Simulation summary

V_OH defect (one H inside an O vacancy) in a-Ga-Sn-Zn-O with Ga:Sn:Zn = 1:2:4
functional: HISS
remark: a learned potential made the glass; not checked against measurements
standard deviation over sites of the reaction energy per H of filling the vacancy from H2 gas (charge 0 when empty and +1 when filled, Fermi level at the conduction band minimum): 0.35 eV
standard deviation over sites of the reaction energy per H of filling the vacancy from H2 gas (charge +2 when empty and +1 when filled, Fermi level at the conduction band minimum): 0.42 eV